First-principles data

According to B3LYP-D4/C-PCM, the aqueous cleavage of the Si-Si bond of SiH(OH)-SiH2 in the ring SiH(OH)(SiH2)3 (a cluster model of amorphous silicon) by HF2⁻ (3 further explicit waters, etchant at 1 mol/L, associative path) (remark: this method missed its lab check) has a free-energy increase ΔG at 25 °C between the two states identified by ωB97M-V as setting the barrier of 58.4 kJ/mol. At the r2SCAN + T-matrix and Boltzmann transport level, Ge-site In (InGe) in rutile GeO2 (space group P42/mnm) (charge -1, no free-carrier scattering, 1e20 defects/cm³, 300 K, relaxation-time approximation) (remark: this method missed its lab check on dopants that give free carriers; the defect's scattering is probably a little low) shows a phonon frequency at 50% cumulative lattice thermal conductivity of 3.9 THz and a phonon mean free path at 50% cumulative thermal conductivity of 63 nm. At the DFT (r2SCAN) level, Mg_Mo at the (112)[1-10] symmetric tilt grain boundary in C11b MoSi2 (substituting on the most compressed Mo site, one solute atom per 0.82 nm²) (remark: not checked against measurements) shows a ΔE_seg from a substitutional site in bulk MoSi2 (negative = attractive) of -0.55 eV. According to HSE06 at r2SCAN's lattice, a N interstitial (N_i) in α-Al2O3 (charge -1, C1 symmetry, local vibrational mode: the 2nd highest of 2) (remark: its lab check passed, but had no case like this; may lie within the host's longitudinal optical band) has a harmonic wavenumber ν̃ of 898 cm^-1. According to DFT (r2SCAN), N on O's site next to a vacancy of O in InGaZnO4 (space group P2/m) (with its cations ordered, on the O site with 2 Ga + 2 Zn neighbours at a mean 2.03 Å and the O site with 3 In + 1 Zn neighbours at a mean 2.12 Å, net spin 0 μB at charge +3 and 1 μB at charge +2) (remark: one charge is never the lowest (negative U); a lower electronic state was found; the pair isn't bound at some charges; an unsure charge correction; one charge would lose its carrier to a band; from an extrapolated curve; such values missed their lab check) has a reorganisation energy λ for q = +2, starting at the q = +3 equilibrium geometry of 4.85 eV. At the rev-vdW-DF2 level, the reaction CH3C(CH2)OH* → CH3C(CH)OH* + H* on Ir(211) (remark: this method missed its lab check) shows an energy barrier for the surface reaction from the adsorbed initial state of 0.30 eV and an apparent activation barrier, referenced to the gas-phase reactant of -1.81 eV. According to PBEsol + Boltzmann transport with a constant mean free path, V3GeN (space group Cmcm) (r2SCAN structure, axes a < c < b) (remark: the same calculation in r2SCAN missed its lab check; a lower, magnetic state may exist) has a Hall carrier concentration n_H at 295 K (from the magnitude of the mean R_H) of 7.63 ×10²² cm⁻³ and a μ_Hall/ℓ (T = 295 K, MFP ℓ in nm) of 0.708 cm²/Vs. At the CCSD(T)//ωB97X-D3(BJ) level, the gas-phase dissociative ionization e⁻ + NsBu2 → CH3CH2CHNCH(CH3)CH2CH3 + CH3⁺ + 2 e⁻ (parent molecule: di-sec-butylaminyl radical) (remark: not checked against measurements) shows a thermodynamic threshold energy at 0 K of 10.58 eV. According to DFT (r2SCAN), F at the Σ3(111)[1-10] symmetric tilt CTB of fcc Rh (substituting for Rh, 5.33 solute atoms per nm²) has a closest F-Rh approach of 2.39 Å, a Bader charge of the F solute of -0.70 e and a grain boundary expansion relative to the clean boundary, measured along the boundary normal of -0.06 Å. At the r2SCAN+rVV10 level, monoclinic (P21/c) ZrO2 with Y on 6.25% of the cation sites and compensating vacancies on 1.56% of the O sites (clamped to the polar phase's (001) plane at -3% biaxial strain, in its own lowest orientation, one quasi-random Zr30Y2O63 cell) (remark: not checked against measurements) shows a smallest of the three pseudocubic lattice parameters of 4.924 Å, a length of the middle pseudocubic axis of 5.122 Å and a longest pseudocubic axis of 5.478 Å. According to hybrid DFT (HSE06), O-site As (AsO) in beta-Ga2O3 (space group C2/m) (on the O site with 3 Ga neighbours at a mean 1.91 Å, net spin 0 μB at charge +1 and 1 μB at charge 0, in a metastable form at charge +1) (remark: a lower electronic state was found; one charge is never the lowest (negative U); from an extrapolated curve; such values missed their lab check) has a reorganisation energy λ for q = 0, starting at the q = +1 equilibrium geometry of 2.03 eV. At the DFT (r2SCAN) level, Ag on Hf's site in monoclinic HfO2 (space group P21/c) (net spin 1 μB at charge -2 and 0 μB at charge -3) (remark: the host also self-traps holes; such barriers missed their lab check, and real ones can be far lower) shows an E_b (Marcus), hole capture, q = -3 of 0.43 eV. At the r2SCAN-D4//ωB97X-D3(BJ) level, the electron-attachment-induced cleavage of vapor-phase C2F5Cl into neutral C2F5 and the atomic chlorine anion (parent molecule: chloropentafluoroethane) (remark: not checked against measurements) shows a thermodynamic threshold energy at 0 K of -0.08 eV. According to PBE0-D4//rev-vdW-DF2, solid Zr(C9H18NO)3(NMe2) (C9H18NO has SMILES CC(C)(C)N=C([O-])C(C)(C)C) (molecular crystal, space group P21/c, 4 formula units per primitive cell, an ordered model of a disordered crystal) (remark: the same calculation in rev-vdW-DF2 missed its lab check on differences between like compounds) has a ΔE_sub (static, no vibrations) of 124.1 kJ/mol, a sublimation enthalpy at 298 K from the static energy with a −2RT correction of 119.1 kJ/mol and a van der Waals (D4) contribution to the static-lattice sublimation energy of 152.4 kJ/mol. According to transition-state theory on rev-vdW-DF2//r2SCAN+rVV10, (1,3-cyclohexadiene)(p-cymene)ruthenium adsorbed on a full inhibitor layer of acetylacetone (enol) (bound by Hacac → C5H7O2* + ½ H2; 2.5 per nm²), less one molecule per cell, on bare Ru(0001) slab (1.57 nm² cell, gas at 10 Pa) (remark: not checked against measurements; with estimated vibrations) has a log10(equilibrium coverage) of the molecularly adsorbed species at 250 °C, as a fraction of sites and with reactions neglected of -7.5. According to rev-vdW-DF2, BN (space group P63/mmc) (layered hexagonal structure, in tension along [0001], other stresses relaxed) (remark: not checked against measurements) has an engineering strain at the peak of the tensile stress–strain curve of 17.5 %. At the LAK on r2SCAN geometries level, an O atom (bonded to 1 Ga and 3 Zn at 1.87 to 2.08 Å) in amorphous ternary oxide containing gallium and zinc in a mole ratio of 1 to 5 (defect-free, quenched sample 1) (remark: such values missed their lab check; a learned potential made the glass) shows a ¹⁷O NMR quadrupolar coupling parameter C_Q of -2.87 MHz. At the scalar-relativistic LDA level, the tin–tellurium neutral-atom pair in isolation (lowest electronic state found, head-on collision, by centre-of-mass energy) (remark: not checked against measurements) shows a minimum approach distance at an energy of 1 eV of 1.924 Å, a minimum approach distance at an energy of 3 eV of 1.866 Å, a minimum approach distance at an energy of 10 eV of 1.725 Å, a minimum approach distance at an energy of 30 eV of 1.518 Å, a minimum approach distance at an energy of 100 eV of 1.242 Å and a minimum approach distance at an energy of 300 eV of 0.997 Å. At the r2SCAN+rVV10 level, lanthanum-doped tetragonal HfO2 (P42/nmc), 6.25% of cation sites, with O vacancies on 1.56% (compensating) plus 3.12% (uncompensated) of O sites (stress-free, one quasi-random Hf30La2O61 cell) (remark: not checked against measurements; the tetragonal cell is distorted, and is tetragonal only on average) shows a B_VRH of 204 GPa and a Hill-averaged shear modulus of 81 GPa. According to RPBE//rev-vdW-DF2, Si(CH3)3(OC(CF3)(CHC(CF3)(O))) adsorbed on Cu(111) (remark: the same calculation in rev-vdW-DF2 missed its lab check) has a surface binding energy of the adsorbate, E_b (negative if bound) of 1.70 eV and a formation energy with respect to gaseous CH4, SiH4, H2O, HF and H2 of 13.81 eV. According to CCSD(T)//ωB97X-D3(BJ), the GeS + S channel of gas-phase GeS2 dissociation (remark: not checked against measurements) has a bond dissociation energy D_0 of 2.62 eV. According to LAK ΔSCF on r2SCAN geometries, a Ga atom (neighbours O at 1.83, 1.84 and 1.84 Å; H at 1.68 Å; nearest metal Zn at 3.01 Å; 1.68 Å from the defect) at an O vacancy holding one H (charge -1; as H on metal; the missing O was bonded to 2 Ga and 1 Zn; nearest metals Zn at 1.6 Å, Ga at 1.8 Å, Zn at 3.0 Å, Ga at 3.2 Å and Zn at 3.3 Å) in amorphous ternary oxide containing gallium and zinc in a mole ratio of 1 to 2 (remark: not checked against measurements; a learned potential made the glass; metals trap two of the electrons, and in HSE06 such forms are almost never as stable as charge +1; without the cell's charged background, about 0.2 eV higher per unit of positive charge) has an E_B(Ga 2p) − ⟨E_B(Ga 2p, defect-free film)⟩ of 0.65 eV. According to BEEF-vdW on rescaled rev-vdW-DF2 geometries, Nb in place of one Ni atom 3.8 Å below the Si-terminated NiSi2(111) surface (remark: the same calculation in rev-vdW-DF2 missed its lab check on pure metals; a whole plane shifted sideways, so it may depend on the slab's size) has a substitution energy of Nb for Ni relative to solid Nb and ferromagnetic bulk Ni of 2.26 eV. At the transition-state theory on r2SCAN+rVV10 level, a Ni adatom on W(100) (remark: this method missed its lab check on barriers; a lower route may have been missed; the slab's magnetism may be an artefact) shows a k_hop per path along the easiest direction (T = 25 °C) of 1.2e-06 s⁻¹, a k_hop per path along the easiest direction (T = 100 °C) of 0.0064 s⁻¹, a k_hop per path along the easiest direction (T = 250 °C) of 110 s⁻¹ and a k_hop per path along the easiest direction (T = 400 °C) of 25000 s⁻¹. According to rev-vdW-DF2, Co(CO)3 adsorbed on Si-terminated CoSi2(111) (remark: this method missed its lab check; some starts fell apart, so it may be short-lived) has a formation energy (reference phases: Co(s), CH4(g), H2O(g), H2(g)) of 4.41 eV. At the r2SCAN+rVV10 level, non-polar orthorhombic Hf0.5Zr0.5O2 (space group Pbcn) co-doped with 3.12 cat.% Gd and 3.12 cat.% Ta (stress-free, one quasi-random Hf15Zr15GdTaO64 cell) shows an average Bader charge per Gd atom of 2.23 e, an average Bader charge per Hf atom of 2.74 e, an average Bader charge per Zr atom of 2.70 e, an average Bader charge per Ta atom of 3.05 e and an average Bader charge per O atom of -1.36 e. According to ωB97M-V/C-PCM//B3LYP-D4, aqueous-phase scission of the silicon–oxygen bond in Si(OSiH3)2Cl-OSiH3 (a molecular model for SiO2) by HF (3 further explicit waters, etchant at 1 mol/L, associative path) (remark: this method missed its lab check) has a Gibbs free energy of the reactant complex relative to the separated reactants at 25 °C of 41.4 kJ/mol, a relative Gibbs free energy of TS1 (Si-F bond forming and 2 H transfers, 25 °C, separated reactants set to zero) of 61.1 kJ/mol, a Gibbs free energy of the first intermediate (adduct) relative to the separated reactants at 25 °C of 43.5 kJ/mol, a G_rel of the 2nd TS (H transfer, 25 °C, reference: reactants at infinite separation) of 47.7 kJ/mol, a Gibbs free energy change from the isolated reactants to transition state 3 (silicon–oxygen bond scission) at 25 °C of 51.9 kJ/mol and a Gibbs free energy of the product complex relative to the separated reactants at 25 °C of 42.4 kJ/mol. According to optB88-vdW//PBE0-D3(BJ), the gas-phase reaction Si(CH3)3(N(C(CH3)(NCH(CH3)2))(CH(CH3)2)) → Si(CH3)3(N(C(CH3)(NCHCH3))(CH(CH3)2)) + CH3 (remark: not checked against measurements) has a molar enthalpy of reaction at 298 K of 284.5 kJ/mol. According to harmonic transition-state theory on r2SCAN+rVV10//rev-vdW-DF2, the reaction Ta((CH3)3CN)(N(CH3)2)3* → Ta((CH3)3CN)(N(CH3)2)2* + N(CH3)2* on Si-terminated TaSi2(10-12) (remark: the same calculation in rev-vdW-DF2 missed its lab check on barriers) has a log10 of the forward rate constant in s⁻¹ at 200 °C of 6.9, a log10 of the forward rate constant in s⁻¹ at 300 °C of 7.9, a log10 of the forward rate constant in s⁻¹ at 400 °C of 8.6, a common logarithm of the rate constant of the back reaction in s⁻¹ per site, at 300 °C and unit coverages of -7.0 and a log10 of the reactive sticking coefficient at 300 °C of 0.0. According to ωB97M-V without VV10//ωB97X-D3(BJ), gaseous SeH(SH) (name: hydrido(sulfanyl)selenium) has a net dipole moment of 0.97 D. At the ωB97M-V//ωB97X-D3(BJ) level, gaseous WCl2(OH) (name: dichloro(hydroxo)tungsten) (remark: not checked against measurements) shows an IE_v of 8.31 eV and a vertical EA of 1.16 eV. According to r2SCAN on r2SCAN+rVV10 geometries, reacted B2H6 (split into B2H5 (on Al and Ni) and H (on Ni)) on pristine NiAl(110) (coverage 1.08 per nm²) (remark: other products may be lower) has a work function after adsorption of 4.52 eV.